alpha-quartz silica (P3_221), Ge–F defect pair (Ge_Si–F_i), charge 0, spin 1/2, about C1 symmetry, nucleus: O with 2 Si at 1.60 to 1.63 Å, 2.45 Å from the atom with the most spin
functional: r²SCAN on HSE06 geometries
remark: HSE06, which gave the structure, may spread the hole too far
quadrupole coupling eQVzz/h of ¹⁷O: -4.61 MHz
net spin on the atom (in its Voronoi cell): 0.049 electrons

monoclinic hafnium oxide (P2_1/c), N interstitial (N_i), charge 0, spin 1/2, about C1 symmetry, nucleus: O with 4 Hf at 2.16 to 2.25 Å, 2.76 Å from the atom with the most spin
functional: r²SCAN on HSE06 geometries
quadrupole coupling eQVzz/h of ¹⁷O: -0.78 MHz
net spin on the atom (in its Voronoi cell): 0.030 electrons